Computed values

gaseous ZrCl3(OMe), name: trichloro(methoxo)zirconium by ωB97X-D3(BJ) → Zr(center)–Cl(ligand) distance 2.340 Å, Zr–O interatomic distance 1.866 Å, narrowest Cl–Zr–Cl angle 110 degrees, largest chlorine–zirconium–chlorine bond angle 111 degrees, min ∠Cl-Zr-O 108 degrees, largest Cl–Zr–O bond angle 109 degrees
oxygen vacancy near the a-HfO2/a-SiO2 interface, 2.7 Å into the amorphous HfO2 from interface 1, total charge 0, reaction: the O vacancy + H2 → 2 H on its cations by r²SCAN + harmonic transition-state theory (remark: one path at one site in one model; only H's modes are counted, with one too many at the saddle; no tunnelling; not checked against measurements) → k_H/k_D for the forward reaction at 125 °C 1.5, k_H/k_D for the forward reaction at 400 °C 1.3, reverse H/D kinetic isotope effect at 125 °C 1.0, reverse H/D kinetic isotope effect at 400 °C 0.9
H-phase Ti2AlC by PBEsol (remark: not checked against measurements) → electron-phonon coupling strength λ 0.151, transport electron-phonon coupling constant λ_tr along a 0.170, transport EPC constant λ_tr (c axis) 0.156, ω_log 34.9 meV
amorphous-phase In2O3, In atom (bonded to 5 O; 3.94 Å from the defect) at an O vacancy holding one H (charge +1; as H on metal; the missing O was bonded to 3 In; nearest metals In at 2.2 Å, In at 2.2 Å, In at 2.3 Å, In at 3.8 Å and In at 3.8 Å) by r²SCAN (remark: not checked against measurements; a learned potential made the glass; without the cell's charged background, about 0.2 eV higher per unit of positive charge; with the core hole its sign may differ) → In 1s XPS binding energy shift (initial-state approximation) referenced to the mean of all In sites in the defect-free film 0.55 eV, initial-state indium 1s core-electron binding energy minus that of the same atom without the defect 0.03 eV
2×1-reconstructed Si(100) with both atoms of each dimer terminated by one H apiece, reaction Si-H* + HfCp(NMe2)3 → Si-Hf(C5H5)(NMe2)2* + HNMe2 (HfCp(NMe2)3 = (cyclopentadienyl)tris(dimethylamido)hafnium), supercell area of 1.18 nm² by r²SCAN+rVV10 (remark: this method missed its lab check on barriers) → activation barrier from the adsorbed state 0.57 eV, TS energy relative to separated reactants -0.09 eV
Si4O5N2-on-silicon system with (001) substrate orientation, mean line of the regular Si atoms inside the amorphous Si4O5N2 in a stack by HSE06 ΔSCF (remark: one small model of the interface; includes this model's interface dipole) → Si 2p core-level binding energy referenced to the VBM of silicon and calibrated against one experimental peak 102.80 eV
amorphous mixed oxide of indium, gallium and zinc in the atomic proportions 4:2:3, O atom (neighbours In at 2.16 Å (which has 5 O), In at 2.17 Å (4 O), In at 2.25 Å (6 O), In at 2.33 Å (6 O); 2.86 Å from the defect) at an O vacancy (charge +1; the missing O was bonded to 3 In and 1 Zn; nearest metals Zn at 2.0 Å, In at 2.1 Å, In at 2.5 Å, In at 3.0 Å and Zn at 3.6 Å) by r²SCAN (remark: a learned potential made the glass; it may ionize in a larger cell; this form is never the stable one in HSE06) → local s spin magnetization inside the PAW sphere 0.010 electrons, atomic p spin population (PAW sphere) 0.055 electrons
NH3 surface species on NiSi(010) with Ni and Si in the outermost layer (axis lengths b < a < c) by RPBE//rev-vdW-DF2 (remark: the same calculation in rev-vdW-DF2 missed its lab check on binding energies) → free energy of adsorption with harmonic vibrational contributions at 200 °C and 10 Pa 0.59 eV, free energy of adsorption with harmonic vibrational contributions at 300 °C and 10 Pa 0.82 eV, free energy of adsorption with harmonic vibrational contributions at 400 °C and 10 Pa 1.05 eV
delta-niobium dihydride, geometry optimized at the r²SCAN level by PBEsol + Boltzmann transport with a constant mean free path (remark: not checked against measurements) → three-axis average of the transverse orbital MR at a field-mean free path product of 100 T nm 0.42 %, three-axis average of the transverse orbital MR at a field-mean free path product of 1000 T nm 14 %, orbital magnetoresistance with field parallel to current (average of three axes, B times mean free path = 100 T nm) 0.10 %, orbital magnetoresistance with field parallel to current (average of three axes, B times mean free path = 1000 T nm) 3.5 %
a-InGaZnO4 (cooling rate 3 K/ps), O atom (bonded to 1 In, 1 Ga and 2 Zn; 3.73 Å from the defect) at an O vacancy holding two H (charge +2; as one H on metal and a hydroxyl; the missing O was bonded to 2 In and 1 Zn; nearest metals In at 2.1 Å, Zn at 2.1 Å, In at 2.2 Å, Ga at 2.9 Å and Zn at 3.4 Å) by r²SCAN (remark: such values missed their lab check; a learned potential made the glass) → ¹⁷O quadrupolar coupling constant C_Q 3.32 MHz, quadrupole asymmetry parameter η 0.77
monoclinic hafnia, V_Hf defect, charge +1, spin 1/2, about C1 symmetry, nucleus: O with 3 Hf at 2.10 to 2.22 Å and 1 O at 2.19 Å, with the most spin by r²SCAN on HSE06 geometries (remark: a lower, rearranged state exists; the state is in doubt) → ¹⁷O C_Q -9.80 MHz, Voronoi spin population of the atom 0.622 electrons
the reaction PtF6* + SiCl3* → PtF5* + SiCl3F* on Si-terminated PtSi(011) (axes b < a < c) by RPBE//rev-vdW-DF2 (remark: this method puts whole depositions too far uphill) → reaction energy for separately adsorbed reactants and products -1.09 eV
layered hexagonal phase of Ga0.75Sc0.25N with an yttrium cation fraction of 4.17%, constrained to stay flat, fully relaxed, single Ga34Sc12Y2N48 SQS by LDA (remark: not checked against measurements) → E − E_wz 224.6 meV per formula unit
free-standing (100) slab of monoclinic (P21/c) Hf0.5Zr0.5O2 with 6 cation layers, alternating planes of hafnium and zirconium, uptake of 1 H2O per 27 Å² cell on each face by r²SCAN on r²SCAN+rVV10 geometries (remark: not checked against measurements) → energy measured from the monoclinic (P21/c) bulk and a reservoir of free H2O at 0 K 217.9 meV per cation
β-Ga2O3 in C2/m, Cu on Ga's site, charge -1, spin 1/2, on the Ga site with 6 O at a mean 2.00 Å, about C1 symmetry, nucleus: Cu with 6 O at 1.95 to 2.25 Å, part of the defect and with the most spin by DD-PBE0 on HSE06 geometries → Voronoi spin population of the atom 0.805 electrons
perovskite-type BaZrO3 in which calcium replaces 4 of the barium atoms in 8 formula units, one special quasirandom structure relaxed to zero stress, space group Pm, pseudocubic a ≤ b ≤ c by r²SCAN+rVV10 (remark: not checked against measurements; the perovskite cell's tilts and polarity may come from its cation order; includes local shifts around the defects) → average a-axis polar displacement of zirconium atoms 0.032 Å, average polar shift of Zr in the b direction 0.018 Å, average Zr polar off-centering along c 0.000 Å